Computed values

With r2SCAN on r2SCAN+rVV10 geometries, we obtain for the reaction Si-O + H2 → Si-H + H-O of one molecule with one Si-O bond in amorphous Si40O70 cell representing SiOₓ at x = 1.75 (one reaction site chosen for its low-lying saddle point, scissile bond 1.65 Å, target Si with a first shell of 3 O and 1 Si, leaving O shared by 2 Si at an angle of 135°) (remark: barely checked against measurements; the glass is a bond-switching model; probably about 0.2 eV too low, to judge by coupled cluster on molecules) a barrier height ΔE‡ relative to the infinitely separated molecule and glass of 1.99 eV and an energy barrier relative to the most stable pre-reaction complex at the bond of 2.01 eV. With r2SCAN, we obtain for a Ga atom (bonded to 4 O; to 5 O without the defect; 2.50 Å from the defect) at interstitial H (charge -1; as a hydroxyl; nearest metals Ga at 2.5 Å, Ga at 2.5 Å, Ga at 2.7 Å, Ga at 2.9 Å and Zn at 2.9 Å) in In-Ga-Zn oxide (amorphous, 1:4:1 metal atomic ratio) (remark: such values missed their lab check; a learned potential made the glass; metals trap two of the electrons, and in HSE06 such forms are almost never as stable as charge +1; includes a lasting rearrangement of the glass) a ⁷¹Ga QCC (C_Q) of -21.5 MHz and a quadrupolar asymmetry parameter η_Q of 0.59. With PBEsol on rescaled r2SCAN geometries, we obtain for hydrogen trapped by the silicon vacancy in TaSi2 in P6222, #180 (remark: not checked against measurements) a log10 of the vacancy concentration per host atom required to trap 50% of the H at 100 °C of -14.1, a log10 of the vacancy concentration per host atom required to trap 50% of the H at 400 °C of -8.1 and a log10 of the vacancy concentration per host atom required to trap 50% of the H at 800 °C of -5.4. Calculations on O out-diffusion at the Al/Ru-terminated RuAl(110) surface (least tightly bound of 4 adsorbed O per cell (5.3 per nm²), returning to its most stable surface site from its most stable site up to 2.15 Å below, with the others kept on the surface) with r2SCAN+rVV10 + harmonic transition-state theory on rescaled rev-vdW-DF2 geometries and vibrations (remark: not checked against measurements; the slab may have a lower magnetic state) yield a decadic logarithm of the 200 °C rate coefficient in s⁻¹ of 11.3, a decadic logarithm of the 300 °C rate coefficient in s⁻¹ of 11.5 and a decadic logarithm of the 400 °C rate coefficient in s⁻¹ of 11.7. Calculations on AlI2 surface species on a NiAl(100) slab with aluminum termination with RPBE//rev-vdW-DF2 (remark: the same calculation in rev-vdW-DF2 missed its lab check; an adsorbate has partly split; some starts fell apart, so it may be short-lived) yield an E_form (ref. Al(s), HI(g), H2(g)) of -3.06 eV. With HSE06 (partly with r2SCAN force constants) + T-matrix, we obtain for Pb on Al's site in alpha-Al2O3 in R-3c (charge +1) (remark: not checked against measurements; the defect's scattering is probably a little low; a charged defect's resonance can depend on the cell's size) a lowest-lying phonon scattering resonance frequency, phase-shift derived, sharp or broad of 3.2 THz. Calculations on the monocation [V(C2O4)(H2O)4]⁺ in water solution (octahedral, triplet, ligand bound by 2 carboxyl O; ligand, in any protonation state: oxalate) with ωB97M-V/SMD//B3LYP-D4 with no outer waters yield a HOMO energy of -10.017 eV, an E_LUMO (possibly a diffuse state) of -0.688 eV, a ΔE_solv (continuum model) of -528.2 kJ/mol and a dipole moment about the center of mass of 25.71 D. Calculations on an O atom (bonded to 2 In and 2 Ga at 1.89 to 2.44 Å) in In-Ga-Zn oxide (amorphous, 3:1:1 metal atomic ratio) (quenched sample no. 8, free of defects) with r2SCAN (remark: such values missed their lab check; a learned potential made the glass) yield a ¹⁷O QCC (C_Q) of -3.23 MHz and a quadrupolar asymmetry parameter η_Q of 0.68. Calculations on the aqueous cleavage of the Si-O bond of SiH2(SiH3)-OH (a cluster model of silicon) by OH⁻ (1 M etchant, 3 more waters treated explicitly, associative channel) with r2SCAN-D4/SMD//B3LYP-D4 (remark: this method missed its lab check) yield a ΔG of the reactant complex vs. separated reactants (25 °C) of -17.1 kJ/mol, a Gibbs free energy of the first transition state (Si-O bond formation) relative to the separated reactants at 25 °C of 33.5 kJ/mol, a ΔG(INT) vs. separated reactants (adduct, 25 °C) of 14.4 kJ/mol, a relative free energy of TS2 at 25 °C (Si-O cleavage, separated reactants taken as zero) of 33.3 kJ/mol and a ΔG of the product complex vs. separated reactants (25 °C) of -20.7 kJ/mol. With r2SCAN, we obtain for Mg_Al at the Al core of the 30° Shockley partial dislocation in AlSb in F-43m, #216 (Burgers vector 1/6⟨112⟩, line along ⟨110⟩, glide plane (111), core structure: glide set, with its core atoms paired along the line, one defect per 17.5 Å of line) a distance between Mg and its closest neighboring atom at the core, charge -1 of 2.79 Å, a Loewdin partial charge of the magnesium atom at the dislocation core, for overall defect charge -1 of 1.36 e, a distance of the lowest-energy site from the dislocation core centre, charge state -1 of 3.8 Å and a ΔV/V (Voronoi) of its most favorable site in the clean core (q = -1) of 4.5 %. Calculations on the complex formed by a F-on-O substitution and a Mg-on-Sc substitution (F_{O}–Mg_{Sc}) in cubic Sc2O3 in Ia-3, #206 (global-minimum configuration found for each charge state) with HSE06 (remark: the pair may not be bound; not checked against measurements) yield a relaxation volume for q = -2, E_F at the VBM of 4.9 Å3, a relaxation volume for q = -2, E_F at the CBM of 2.3 Å3, a (dE_f/dε_∥)_min over orientations, (001) biaxial strain, tension positive, q = -2, E_F = E_VBM of -65 meV/%, a (dE_f/dε_∥)_max over orientations, (001) biaxial strain, tension positive, q = -2, E_F = E_VBM of -58 meV/%, a dE_f/dε for uniaxial stress ∥ [110] (ε > 0 in tension, q = -2, E_F = E_VBM, min. over orientations) of -41 meV/% and a maximum strain derivative of the defect formation energy over orientations, uniaxial tension along [110], charge state -2, Fermi level at the VBM of -9 meV/%. Calculations on an O atom (bonded to 1 In and 3 Ga; to 1 In and 2 Ga without the defect; 3.06 Å from the defect) at an O vacancy (charge +2; the missing O was bonded to 3 Ga; nearest metals Ga at 1.9 Å, Ga at 2.2 Å, Ga at 2.8 Å, Ga at 3.0 Å and Ga at 3.3 Å) in amorphous InGaO_x (In/Ga = 1/5) with r2SCAN (remark: not checked against measurements; a learned potential made the glass; includes a lasting rearrangement of the glass; without the cell's charged background, about 0.2 eV higher per unit of positive charge; with the core hole its sign may differ) yield an O 1s XPS binding energy shift (initial-state approximation) referenced to the mean of all O sites in the defect-free film of -0.30 eV and an initial-state O 1s core-level binding energy shift relative to the same atom in the defect-free structure of -0.38 eV. With DLPNO-CCSD(T)/CBS//B3LYP-D4 plus ωB97M-V/SMD solvation, we obtain for the cleavage of the Si–N bond of the silicon nitride cluster model SiF3-N(SiH3)2 by HF in aqueous solution (1 M etchant, 2 more waters treated explicitly, associative channel) (remark: this method missed its lab check) a relative Gibbs energy of intermediate 3 (adduct, 25 °C, separated reactants = 0) of -14.2 kJ/mol and a ΔG of the product complex vs. separated reactants (25 °C) of -25.8 kJ/mol. Calculations on an ordered alloy with Rh on 1 of 16 Mo sites in Mo in Im-3m (neutral Mo15Rh cell of symmetry Pm-3m, in tension along [100], other stresses relaxed) with r2SCAN yield a volumetric strain at a tensile strain of 12.5% of 4.4 %, a volumetric strain at a tensile strain of 13.8% of 4.4 % and a volumetric strain at a tensile strain of 15% of 4.5 %. Calculations on the reaction O-H* + Ta(NMe2)5 → O-Ta(NMe2)4* + HNMe2 (first ligand exchange) on OH-covered wurtzite ZnO(0001) with 5.6 bridging OH groups per nm² (1.08 nm² slab cell) with r2SCAN+rVV10 (remark: the polar slab has an unscreened field) yield a net Bader charge of the reacting H atom at the saddle point of 0.55 e, a net Bader charge of the reacting Ta atom at the saddle point of 2.77 e and a net Bader charge of the reacting N atom at the saddle point of -1.18 e. With r2SCAN molecular dynamics, we obtain for the recoil ejection of HfBr from the surface of hydroxylated monoclinic HfO2(001), with 7.6 bridging OH per nm², then modified (OH replaced by Br: 3.8 per nm²) (kick along the outward normal to the group HfBr as a whole with ligands that it shared with its neighbours, which has 5 Hf-O and 1 Br-Hf bonds to the surface and whose Hf lies 2.60 Å below the highest atom, 1.06 nm² cell at 0 K, one trajectory after a recoil of 11.91 eV, the departing fragment being the kicked atoms with any ligands that hung on them, less any that have broken away) (remark: may be off, as the trajectory didn't conserve energy well) a sphere-projected magnetic moment of the leaving fragment at 17.8 fs of 0.00 μ_B, a sphere-projected magnetic moment of the leaving fragment at 37.3 fs of 0.00 μ_B, a sphere-projected magnetic moment of the leaving fragment at 61.3 fs of 0.00 μ_B, a sphere-projected magnetic moment of the leaving fragment at 91.3 fs of 0.00 μ_B, a sphere-projected magnetic moment of the leaving fragment at 130.3 fs of 0.00 μ_B and a sphere-projected magnetic moment of the leaving fragment at 187.3 fs of 0.00 μ_B. With HSE06 on r2SCAN geometries, we obtain for an O atom (bonded to 2 Ga and 1 Zn at 1.79 to 1.97 Å) in amorphous Ga-Zn oxide (Ga:Zn = 5:1) (defect-free, quenched sample 8) (remark: such values missed their lab check; a learned potential made the glass) a ¹⁷O QCC (C_Q) of 5.82 MHz. Calculations on a Cu-on-Mg substitution (Cu_{Mg}) in ordered Mg0.125Zn0.875Se in F-43m, #216 (ordered phase of the alloy) with DD-RSH-CAM (remark: a further charge may be stable; this method missed its lab check) yield a max. stable charge state q of 0.00 e and a minimum stable charge state of -1 e. With LDA, we obtain for wurtzite GaN co-doped with Be (16.7% of cation sites) and Hf (16.7% of cation sites) (single-domain, fully relaxed Ga32Be8Hf8N48 supercell, one special quasi-random structure) (remark: the same calculation in r2SCAN+rVV10 missed its lab check) a piezoelectric strain coefficient d33 of 11.4 pm/V, a piezoelectric strain coefficient d31 of -4.6 pm/V, a piezoelectric strain coefficient d15 of -2.7 pm/V and an effective thin-film piezoelectric constant d33,f, clamped in plane, along c of 7.26 pm/V. Calculations on a self-supporting film (orientation (100), thickness 0.42 nm) of Cu3Al in Pmmn, #59 (2 atomic layers, a and b labelled so that a is the shorter) with r2SCAN (remark: not checked against measurements) yield an energy ΔE above the bulk crystalline phase (T = 0 K) of 0.521 eV atom⁻¹ and a (E − E_bulk)/A at 0 K (A the nominal surface area) of 1.45 J/m^2. Calculations on the etch step (*Ge)(*Si)(*SiCl)SiCl + Cl2(g) → (*Si)(*SiCl)SiCl2 + *GeCl (Cl2 breaking the Si-Ge back bond; Ge in place of one of the site's Si neighbours) on Si(100)-(2×1):Cl with one Cl per dimer atom (periodic slab with a lateral area of 1.18 nm²) with r2SCAN+rVV10 yield a change in outward dipole moment per cell after the reaction step and removal of any gaseous product, relative to the surface before the step of -0.02 e Å. Calculations on layered hexagonal (held flat) AlN with Mg on 8.33% of the cation sites and Hf on 8.33% of the cation sites (clamped to the wurtzite phase's (0001) plane at +3% biaxial strain, one quasi-random Al40Mg4Hf4N48 cell) with r2SCAN (remark: the same calculation in HSE06 missed its lab check) yield a calculated band-gap energy (counting any defect levels) of 2.46 eV. Calculations on gaseous W(CO)5(PMe3) (name: pentacarbonyl(trimethylphosphine)tungsten) with G0W0@ωB97X-D3(BJ)//ωB97X-D3(BJ) (remark: not checked against measurements) yield a BE of occupied level 13 (levels counted from the highest, degeneracies grouped) of 15.3 eV, a BE of occupied level 14 (levels counted from the highest, degeneracies grouped) of 15.5 eV, a BE of occupied level 15 (levels counted from the highest, degeneracies grouped) of 15.8 eV, a BE of occupied level 16 (levels counted from the highest, degeneracies grouped) of 16.2 eV, a BE of occupied level 17 (levels counted from the highest, degeneracies grouped) of 18.2 eV and a BE of occupied level 18 (levels counted from the highest, degeneracies grouped) of 18.4 eV. Calculations on the aqueous conversion of [FeBr(H2O)5]⁺ (octahedral, quintet) to [FeBr(H2O)4]⁺ (trigonal bipyramidal, quintet) (reaction balanced with liquid water) with PBE0-D3(BJ)/SMD//B3LYP-D4 with no outer waters (remark: not checked against measurements) yield a standard Gibbs free energy change at 25 °C of 6.3 kJ/mol. With harmonic transition-state theory on r2SCAN+rVV10//rev-vdW-DF2, we obtain for the reaction RuF* → Ru* + F* on Ru/Si-terminated CsCl-type RuSi(110) precovered with 4.1 F per nm² (simulation cell of 0.97 nm² in the surface plane) (remark: the same calculation in rev-vdW-DF2 missed its lab check on clean surfaces' barriers; the surface itself rearranges) a decadic logarithm of the forward rate coefficient in s⁻¹ at 200 °C of 1.5, a decadic logarithm of the forward rate coefficient in s⁻¹ at 300 °C of 3.4, a decadic logarithm of the forward rate coefficient in s⁻¹ at 400 °C of 4.7 and a log10 of the reverse rate coefficient in s⁻¹ per surface site at 300 °C, for unit coverages of the reacting species of 7.1. With r2SCAN+rVV10, we obtain for Sr-substituted polar orthorhombic Hf0.5Zr0.5O2 with Sr on 3.12% of cation sites and 1.56% of the O sites vacant to compensate it ((001)-oriented film at 0% biaxial strain, single Zr16Hf15SrO63 special quasirandom structure) an average bond distance of Sr to its bonded neighbors of 2.440 Å. Calculations on Mn on Ga's site next to interstitial N in wurtzite GaN in P63mc (charge +1, spin 2, about Cs symmetry, nucleus: Ga with 4 N at 1.93 to 1.96 Å, 3.22 Å from the atom with the most spin, mean of 2 alike) with PBEsol on HSE06 geometries (remark: a state with opposed spins is lower; not HSE06's ground state) yield a ⁶⁹Ga quadrupolar coupling constant C_Q of -6.27 MHz and a spin density integrated over the atom's Voronoi cell of 0.013 electrons. With r2SCAN+rVV10, we obtain for Ca-substituted polar orthorhombic Hf0.25Zr0.75O2 with Ca on 3.12% of cation sites and 1.56% of the O sites vacant to compensate it (unstressed, one Zr24Hf7CaO63 SQS, +P to −P along the lowest unconstrained path located, 32 f.u. switched) (remark: not checked against measurements) a ferroelectric switching barrier of 32.7 meV per formula unit. With a mean-field microkinetic model on r2SCAN+rVV10//rev-vdW-DF2 (worse than guessing on published processes), we obtain for thermal ALD of Pt on Pt(111) using Pt(CH3)2(COD) followed by HCOOH (doses: 10 Pa for 2 s then 100 Pa for 10 s, with 5 s purges, cod: 1,5-cyclooctadiene) (remark: this model missed its lab check; the precursor already loosens a ligand as it lands; the model has no sink for the precursor's carbon, so any that stays limits growth; no growth of Pt, with solid C favoured; that may be false, as this functional puts deposition too far uphill) a net number of Pt atoms deposited per unit area per cycle at 100 °C of 0.00 atoms/nm², a net number of Pt atoms deposited per unit area per cycle at 200 °C of 0.00 atoms/nm², a net number of Pt atoms deposited per unit area per cycle at 300 °C of 0.00 atoms/nm² and a net number of Pt atoms deposited per unit area per cycle at 400 °C of 0.00 atoms/nm². Calculations on the reaction Rh(cod)(Cp)* → Rh(cyclo[CH2CH2CHCHCH2CHCHCH])(Cp)* + H* on Rh(211) precovered with 11.2 H per nm² (1.78 nm² cell, cod: 1,5-cyclooctadiene) with harmonic transition-state theory on r2SCAN+rVV10//rev-vdW-DF2 (remark: the same calculation in rev-vdW-DF2 missed its lab check on clean surfaces' barriers; an adsorbate's ring lies on the surface, and has nearly left its metal; the barrier may be too high, as the path starts above the reactants' lowest state; the slab's lower magnetic state isn't used; may be too fast, as any rise to the separated fragments isn't counted) yield a decadic logarithm of the forward rate coefficient in s⁻¹ at 200 °C of 8.8, a decadic logarithm of the forward rate coefficient in s⁻¹ at 300 °C of 9.4 and a decadic logarithm of the forward rate coefficient in s⁻¹ at 400 °C of 9.9. Calculations on a Ga atom (bonded to 4 O; 2.09 Å from the defect) at an O vacancy (charge +2; the missing O was bonded to 3 Ga; nearest metals Ga at 2.1 Å, Ga at 2.4 Å, Ga at 2.5 Å, In at 3.2 Å and Ga at 3.3 Å) in amorphous InGaO_x (In/Ga = 1/2) with r2SCAN (remark: such values missed their lab check; a learned potential made the glass) yield a ⁷¹Ga QCC (C_Q) of 33.7 MHz and a quadrupolar asymmetry parameter η_Q of 0.38. Calculations on an In atom (bonded to 6 O; 3.24 Å from the defect) at interstitial H (charge -1; as a hydroxyl; nearest metals Ga at 2.4 Å, In at 2.5 Å, In at 2.6 Å, Ga at 3.1 Å and In at 3.2 Å) in amorphous In-Ga oxide (In:Ga = 1:1) with HSE06 on r2SCAN geometries (remark: such values missed their lab check, which had only other elements; a learned potential made the glass; metals trap two of the electrons, and in HSE06 such forms are almost never as stable as charge +1; includes a lasting rearrangement of the glass) yield a quadrupole coupling constant C_Q of ¹¹⁵In of 313 MHz.